Relaxed structures from a DFT study of interstitial Cu at the As core of the 90° Shockley partial in AlAs (F-43m)

They can include metastable forms and reference structures, such as a clean host or a free molecule. Learned potentials proposed many of the starting structures, and made any amorphous part.

The defect in the dipole's cell (Al288As288Cu, charge +1), relaxed in r2SCAN:
577
Lattice="19.6482 -19.728 0.0167 22.0094 19.728 -0.0284 0 0 16.0645" pbc="T T T"
Al 22.738 -16.023 0.012
As 15.686 -13.553 0.012
Al 18.016 -12.729 0.011
As 10.991 -10.262 0.023
As 17.981 -10.267 0.008
Al 20.306 -9.449 0.006
As 20.341 -6.987 0.007
As 27.229 -7.005 0.004
Al 22.659 -6.164 0.004
Al 29.537 -6.227 0.025
Al 8.612 -6.119 0.018
As 29.606 -3.753 0.023
As 36.283 -3.804 -0.005
As 8.519 -3.666 0.018
As 22.787 -3.698 0.002
Al 3.817 -2.861 0.01
Al 18.211 -2.869 0.001
Al 25.106 -2.871 -0.002
As 18.582 -0.427 -0.006
Al 1.105 0.418 0.013
Al 7.932 0.402 0.038
As 35.49 2.832 0.02
As 21.193 2.876 -0.004
Al 23.515 3.719 -0.003
Al 37.818 3.715 -0.009
Al 16.686 3.754 -0.001
As 30.653 6.116 0.036
As 16.755 6.196 0.006
As 23.633 6.176 0
Al 19.049 7.001 0.001
Al 25.957 6.999 0.01
Al 32.995 6.981 0.008
As 12.155 9.417 -0.011
As 19.068 9.452 0.006
As 25.999 9.459 0.002
Al 14.457 10.208 0.026
Al 21.366 10.283 -0.003
Al 28.323 10.292 0.017
As 21.325 12.743 -0.008
As 28.299 12.753 -0.004
Al 16.723 13.473 -0.002
Al 23.632 13.57 -0.011
As 23.514 16.028 -0.024
Al 18.89 16.825 -0.021
As 3.439 -0.416 0.07
Al 30.575 3.64 0.134
As 14.432 12.659 0.071
Al 31.922 -3.033 0.235
Al 13.976 0.614 0.251
As 32.496 -0.635 0.809
Al 11.651 0.604 1.361
As 34.805 -0.626 1.771
As 12.26 -3.575 1.859
Al 24.358 0.429 1.944
As 10.969 2.93 1.921
As 16.984 -16.842 2.018
Al 19.3 -16.012 2.019
As 19.178 -13.556 2.016
As 26.066 -13.527 1.99
Al 14.487 -12.753 2.02
Al 21.491 -12.736 2.014
As 14.478 -10.274 2.014
As 21.453 -10.277 2.011
As 28.337 -10.281 1.997
Al 23.76 -9.452 2.012
Al 30.652 -9.534 2.01
Al 9.83 -9.392 2.035
Al 16.818 -9.444 2.017
As 30.644 -7.097 2.016
As 16.857 -6.976 2.021
As 23.789 -6.993 2.01
As 9.843 -6.903 2.023
Al 19.195 -6.16 2.016
Al 26.096 -6.192 2.008
Al 12.195 -6.056 1.953
As 5.032 -3.667 2.027
As 19.329 -3.697 2.02
As 26.194 -3.726 2.003
Al 35.162 -3.063 2.024
Al 21.666 -2.861 2.007
Al 28.497 -2.941 2.021
Al 14.703 -2.815 1.986
As 28.848 -0.478 1.952
As 22.016 -0.41 1.99
Al 17.545 0.408 2.033
Al 39.332 0.434 1.971
As 4.228 2.869 1.999
As 17.767 2.868 2.007
As 24.687 2.879 1.995
Al 34.204 3.597 2.022
Al 20.066 3.706 2.009
Al 27.044 3.691 2.014
Al 6.492 3.753 1.963
Al 13.234 3.791 1.97
As 34.153 6.089 2.004
As 13.296 6.227 2.005
As 20.178 6.164 2.01
As 27.14 6.156 2.01
Al 8.715 7.004 1.957
Al 15.603 6.981 2.013
Al 22.483 7.003 2.009
As 15.613 9.427 2.03
As 22.522 9.464 2.008
As 29.516 9.452 2.02
Al 17.908 10.247 2.015
Al 24.836 10.295 2.009
As 17.87 12.702 2.016
As 24.811 12.758 2.001
Al 20.159 13.545 2.002
Al 27.132 13.599 2.006
As 20.042 16.005 1.987
Al 22.33 16.849 1.983
As 21.995 19.304 1.985
Al 32.936 -6.325 2.123
Al 7.359 -2.789 2.06
As 15.272 -0.422 2.064
Al 4.647 0.424 2.054
Al 29.483 6.97 2.052
As 7.025 -0.342 2.179
As 31.762 2.785 2.153
As 32.9 -3.886 2.264
Al 31.069 0.418 2.494
As 11.795 -0.389 3.675
Al 11.204 -2.759 3.928
As 38.13 -0.425 3.921
Al 27.696 0.415 3.904
Al 35.764 0.421 3.89
Al 9.866 3.78 3.95
As 20.446 -16.851 4.024
Al 22.75 -16.024 4.027
As 15.681 -13.562 4.022
As 22.632 -13.568 4.021
Al 18.012 -12.736 4.022
Al 24.931 -12.746 4.014
As 10.993 -10.27 4.035
As 17.982 -10.276 4.02
As 24.885 -10.293 4.016
Al 20.306 -9.455 4.019
Al 27.189 -9.502 4.009
Al 13.32 -9.394 4.014
As 27.185 -7.06 4.016
As 20.344 -6.994 4.018
As 13.339 -6.908 3.994
Al 29.499 -6.351 4.023
Al 22.659 -6.165 4.016
Al 15.7 -6.12 4.027
Al 8.686 -6.002 4.034
As 29.492 -3.928 4.007
As 15.803 -3.655 4.037
As 22.785 -3.704 4.012
As 8.716 -3.489 4.039
Al 3.796 -2.87 4.024
Al 18.184 -2.852 4.024
Al 25.099 -2.882 4.006
As 3.446 -0.42 4.017
As 25.399 -0.424 3.979
Al 1.129 0.424 3.998
Al 14.092 0.39 4.038
Al 20.913 0.422 4.029
As 28.211 2.84 4.034
As 14.324 2.862 3.964
As 21.206 2.876 4.013
As 35.453 2.861 4.009
As 7.565 3.012 3.997
Al 16.62 3.684 4.006
Al 23.529 3.715 4.005
Al 37.801 3.707 3.987
As 16.721 6.144 4.02
As 9.858 6.226 3.96
As 23.648 6.178 4.011
Al 12.155 7.007 4.008
Al 19.022 6.97 4.015
Al 25.973 7.009 4.015
Al 32.993 6.972 4.018
As 12.15 9.446 4.017
As 19.054 9.427 4.018
As 26.023 9.478 4.013
Al 14.465 10.194 4.046
Al 21.353 10.269 4.015
Al 28.353 10.325 4.021
As 21.316 12.729 4.01
As 28.362 12.81 4.008
Al 16.726 13.487 4.034
Al 23.621 13.561 4.006
As 23.5 16.018 3.993
Al 18.889 16.847 3.987
As 36.294 -3.782 4.051
As 18.576 -0.41 4.081
Al 30.614 3.639 4.148
As 30.649 6.116 4.082
As 14.453 12.631 4.087
Al 31.703 -3.057 4.258
Al 8.047 0.613 4.271
As 31.183 -0.636 4.801
Al 10.368 0.601 5.383
As 28.873 -0.626 5.782
As 34.825 -0.482 5.921
Al 39.312 0.423 5.938
As 10.98 2.934 5.937
As 16.962 -16.851 6.023
Al 19.287 -16.022 6.03
As 19.169 -13.564 6.031
As 26.064 -13.527 6.037
Al 14.521 -12.713 6.03
Al 21.485 -12.745 6.03
As 21.445 -10.285 6.029
As 28.338 -10.281 6.018
As 14.495 -10.247 6.018
Al 23.752 -9.463 6.022
Al 30.648 -9.515 6.043
Al 9.831 -9.395 6.041
Al 16.832 -9.435 6.026
As 16.87 -6.975 6.021
As 23.773 -7.007 6.025
As 9.842 -6.906 6.038
Al 19.205 -6.16 6.025
Al 26.082 -6.222 6.024
Al 12.192 -6.057 6.022
As 26.154 -3.767 6.022
As 5.009 -3.698 6.024
As 19.339 -3.702 6.021
As 12.25 -3.571 6.023
Al 28.461 -3.049 6.001
Al 35.134 -2.952 6.034
Al 21.674 -2.867 6.021
Al 7.324 -2.806 6.03
As 22.034 -0.419 6.028
Al 24.345 0.441 6.002
As 4.219 2.875 6.025
As 17.742 2.864 6.019
As 24.674 2.889 6.019
Al 13.266 3.722 5.981
Al 20.054 3.695 6.015
Al 27.019 3.711 6.011
Al 34.283 3.71 6.05
Al 6.492 3.752 6.03
As 13.29 6.175 6.002
As 20.171 6.156 6.022
As 27.131 6.171 6.029
As 34.201 6.169 6.023
Al 8.717 6.999 5.98
Al 15.593 6.964 6.03
Al 22.479 6.993 6.017
As 22.517 9.454 6.02
As 29.512 9.467 6.037
Al 17.908 10.231 6.028
Al 24.832 10.283 6.018
As 17.88 12.683 6.029
As 24.801 12.742 6.012
Al 20.161 13.55 6.016
Al 27.12 13.577 6.008
As 20.043 16.014 5.998
Al 22.332 16.857 6
As 22.01 19.316 5.975
As 30.642 -7.073 6.051
Al 32.945 -6.318 6.103
Al 14.664 -2.793 6.063
As 6.751 -0.409 6.103
Al 4.478 0.414 6.063
Al 17.375 0.417 6.074
Al 29.47 6.992 6.062
As 15.61 9.412 6.052
As 32.918 -3.875 6.178
As 14.992 -0.348 6.186
As 31.948 2.837 6.174
Al 32.612 0.458 6.447
As 10.223 -0.405 7.681
Al 10.839 -2.783 7.936
Al 27.917 0.409 7.902
Al 35.974 0.4 7.886
As 20.436 -16.854 8.04
Al 22.737 -16.024 8.044
As 15.687 -13.552 8.04
As 22.634 -13.562 8.039
Al 18.017 -12.729 8.041
Al 24.925 -12.704 8.031
As 17.981 -10.267 8.039
As 24.897 -10.253 8.032
Al 27.209 -9.465 8.025
Al 13.33 -9.42 8.031
Al 20.306 -9.449 8.037
As 13.369 -6.95 8.009
As 20.341 -6.987 8.038
As 27.227 -7.007 8.034
Al 22.659 -6.164 8.035
Al 8.612 -6.119 8.049
Al 15.72 -6.145 8.032
As 29.603 -3.761 8.044
As 36.283 -3.801 8.022
As 15.852 -3.69 8.028
As 22.789 -3.698 8.033
Al 3.817 -2.861 8.042
Al 18.211 -2.869 8.033
Al 25.108 -2.872 8.021
As 18.582 -0.427 8.027
As 25.546 -0.422 7.952
As 38.271 -0.435 7.975
Al 1.105 0.418 8.047
Al 20.896 0.424 8.015
As 35.484 2.836 8.035
As 7.629 2.877 8.011
As 21.192 2.876 8.026
As 28.22 2.851 8.006
As 14.403 3.013 8.016
Al 23.513 3.72 8.021
Al 37.815 3.717 8.015
Al 9.884 3.763 7.952
Al 16.686 3.755 8.031
As 9.854 6.207 7.983
As 16.755 6.197 8.04
As 23.632 6.176 8.03
Al 12.16 6.976 8.011
Al 19.048 7.001 8.033
Al 25.956 6.999 8.032
Al 32.995 6.984 8.03
As 12.155 9.418 8.023
As 19.068 9.452 8.039
As 25.999 9.459 8.032
Al 21.366 10.284 8.029
Al 28.322 10.293 8.038
As 21.325 12.743 8.025
As 28.299 12.753 8.025
Al 16.723 13.475 8.029
Al 23.632 13.57 8.021
As 23.515 16.028 8.009
Al 18.891 16.827 8.009
As 10.991 -10.26 8.054
Al 29.537 -6.234 8.052
As 8.519 -3.665 8.05
As 3.439 -0.416 8.104
Al 7.932 0.402 8.071
Al 30.589 3.638 8.092
As 30.654 6.116 8.073
Al 14.457 10.205 8.059
As 14.433 12.655 8.102
Al 31.923 -3.056 8.236
Al 13.976 0.614 8.283
As 32.523 -0.648 8.707
Al 11.651 0.605 9.394
As 34.791 -0.618 9.786
As 12.261 -3.573 9.891
As 16.984 -16.842 10.043
Al 19.301 -16.012 10.049
As 19.178 -13.556 10.047
As 26.066 -13.527 10.023
Al 21.491 -12.737 10.046
As 14.482 -10.267 10.046
As 21.453 -10.278 10.043
As 28.337 -10.28 10.03
Al 23.76 -9.454 10.043
Al 30.652 -9.533 10.043
Al 16.822 -9.44 10.049
As 30.642 -7.093 10.05
As 23.786 -6.996 10.042
Al 19.197 -6.158 10.047
Al 26.093 -6.198 10.039
Al 12.196 -6.054 9.985
As 26.184 -3.733 10.033
Al 35.166 -3.054 10.048
Al 28.489 -2.971 10.042
Al 21.668 -2.861 10.037
Al 14.704 -2.815 10.018
As 28.799 -0.503 9.976
As 22.02 -0.41 10.02
Al 24.364 0.429 9.968
Al 39.326 0.434 10.002
As 4.228 2.869 10.031
As 10.969 2.93 9.954
As 17.767 2.869 10.039
As 24.679 2.88 10.022
Al 34.25 3.624 10.046
Al 20.066 3.706 10.04
Al 27.027 3.698 10.021
Al 6.492 3.753 9.995
Al 13.234 3.791 10.003
As 34.163 6.106 10.031
As 13.296 6.228 10.038
As 20.178 6.164 10.042
As 27.136 6.161 10.039
Al 8.716 7.005 9.989
Al 15.603 6.982 10.047
Al 22.482 7.003 10.04
As 22.522 9.464 10.039
As 29.514 9.469 10.048
Al 17.908 10.248 10.047
Al 24.836 10.296 10.039
As 17.869 12.704 10.048
As 24.811 12.758 10.033
Al 20.159 13.546 10.034
Al 27.132 13.599 10.037
As 20.04 16.006 10.019
Al 22.329 16.85 10.016
As 21.99 19.304 10.018
Al 14.5 -12.744 10.05
Al 9.833 -9.387 10.064
As 16.859 -6.974 10.053
As 9.844 -6.899 10.055
As 5.032 -3.667 10.059
As 19.332 -3.696 10.052
Al 7.36 -2.789 10.092
As 15.272 -0.421 10.096
Al 4.647 0.424 10.087
Al 17.545 0.408 10.065
Al 29.47 6.996 10.06
As 15.613 9.428 10.064
Al 32.936 -6.33 10.151
As 7.025 -0.342 10.211
As 31.79 2.802 10.173
As 32.905 -3.884 10.274
Al 31.039 0.329 10.322
As 11.796 -0.388 11.708
Al 27.696 0.421 11.943
Al 35.746 0.416 11.93
Al 24.932 -12.745 12.047
As 24.886 -10.292 12.049
Al 27.19 -9.501 12.041
Al 13.327 -9.387 12.047
As 27.185 -7.056 12.049
As 13.342 -6.902 12.026
Al 22.66 -6.164 12.048
As 29.486 -3.916 12.048
As 22.786 -3.702 12.044
Al 25.1 -2.88 12.04
Al 11.205 -2.758 11.961
As 3.445 -0.42 12.049
As 25.4 -0.418 12.011
As 38.117 -0.425 11.952
Al 1.128 0.424 12.03
As 14.325 2.862 11.997
As 21.206 2.876 12.044
As 35.469 2.861 12.036
As 7.565 3.012 12.029
Al 16.621 3.684 12.039
Al 23.526 3.717 12.036
Al 37.82 3.709 12.019
Al 9.867 3.78 11.982
As 9.858 6.227 11.992
As 23.647 6.179 12.043
Al 12.155 7.009 12.04
Al 19.023 6.97 12.048
Al 25.969 7.014 12.045
As 12.15 9.449 12.05
As 26.022 9.481 12.044
Al 21.354 10.269 12.047
As 21.317 12.729 12.042
As 28.362 12.814 12.04
Al 23.622 13.56 12.038
As 23.5 16.017 12.025
Al 18.887 16.847 12.018
As 20.446 -16.851 12.056
Al 22.75 -16.024 12.059
As 15.685 -13.56 12.055
As 22.632 -13.568 12.054
Al 18.017 -12.734 12.054
As 10.999 -10.257 12.068
As 17.984 -10.274 12.053
Al 20.307 -9.454 12.051
As 20.345 -6.993 12.05
Al 29.5 -6.348 12.059
Al 15.703 -6.117 12.059
Al 8.686 -6.001 12.067
As 36.288 -3.777 12.081
As 15.805 -3.653 12.069
As 8.716 -3.488 12.071
Al 3.796 -2.87 12.057
Al 18.186 -2.851 12.056
As 18.579 -0.41 12.113
Al 14.092 0.39 12.071
Al 20.916 0.422 12.06
As 28.179 2.86 12.061
Al 30.517 3.781 12.107
As 16.722 6.144 12.052
As 30.654 6.202 12.112
Al 33.027 6.991 12.05
As 19.055 9.427 12.05
Al 14.464 10.199 12.079
Al 28.35 10.332 12.054
As 14.45 12.639 12.123
Al 16.724 13.49 12.065
Al 31.716 -3.101 12.271
Al 8.048 0.613 12.303
Cu 31.593 1.557 12.302
As 31.161 -0.684 12.971
Al 10.369 0.602 13.415
As 28.828 -0.619 13.848
As 34.814 -0.488 13.97
Al 24.346 0.441 14.039
Al 39.308 0.422 13.971
As 10.98 2.935 13.969
Al 13.267 3.722 14.013
Al 20.056 3.694 14.049
As 13.291 6.176 14.034
Al 8.718 7.001 14.012
As 24.801 12.742 14.044
Al 20.161 13.55 14.047
Al 27.12 13.577 14.043
As 20.041 16.015 14.03
Al 22.331 16.857 14.031
As 22.007 19.316 14.005
As 16.964 -16.852 14.059
Al 19.289 -16.023 14.063
As 19.169 -13.564 14.065
As 26.064 -13.526 14.07
Al 14.531 -12.708 14.065
Al 21.485 -12.745 14.063
As 21.445 -10.285 14.062
As 28.339 -10.279 14.051
As 14.498 -10.243 14.052
Al 23.752 -9.463 14.055
Al 30.648 -9.512 14.076
Al 9.833 -9.391 14.078
Al 16.835 -9.433 14.06
As 30.642 -7.068 14.087
As 16.872 -6.974 14.054
As 23.772 -7.007 14.059
As 9.843 -6.904 14.072
Al 32.943 -6.309 14.141
Al 19.206 -6.159 14.058
Al 26.08 -6.224 14.059
Al 12.193 -6.055 14.055
As 26.147 -3.769 14.058
As 5.009 -3.698 14.056
As 19.34 -3.701 14.053
As 12.251 -3.57 14.056
Al 28.451 -3.053 14.052
Al 35.137 -2.955 14.073
Al 21.675 -2.866 14.055
Al 7.324 -2.806 14.062
Al 14.665 -2.792 14.096
As 6.751 -0.409 14.135
As 22.035 -0.418 14.06
Al 4.479 0.414 14.095
Al 17.377 0.417 14.106
As 4.219 2.875 14.057
As 17.744 2.864 14.052
As 24.668 2.89 14.052
Al 27.005 3.724 14.06
Al 34.344 3.72 14.083
Al 6.492 3.753 14.063
As 20.172 6.156 14.054
As 27.126 6.18 14.062
As 34.21 6.175 14.061
Al 15.593 6.965 14.062
Al 22.48 6.993 14.051
Al 29.457 7.012 14.118
As 15.61 9.414 14.084
As 22.518 9.453 14.053
As 29.51 9.481 14.072
Al 17.908 10.232 14.06
Al 24.833 10.282 14.053
As 17.879 12.684 14.06
As 32.912 -3.857 14.225
As 14.993 -0.348 14.219
As 32.003 2.861 14.269
Al 32.63 0.43 14.627
As 10.223 -0.405 15.713
Al 35.977 0.393 15.931
As 13.369 -6.951 16.041
Al 10.839 -2.783 15.969
As 25.539 -0.421 15.993
As 38.274 -0.437 16.01
Al 20.896 0.424 16.048
Al 27.905 0.417 15.979
As 7.629 2.877 16.043
As 28.212 2.857 16.04
As 14.404 3.012 16.048
Al 9.884 3.763 15.984
As 9.855 6.207 16.015
Al 12.161 6.975 16.043
As 20.436 -16.854 16.074
As 22.635 -13.562 16.072
Al 24.925 -12.703 16.064
As 24.898 -10.253 16.065
Al 27.209 -9.463 16.058
Al 13.329 -9.421 16.065
Al 15.72 -6.145 16.065
As 15.852 -3.69 16.06
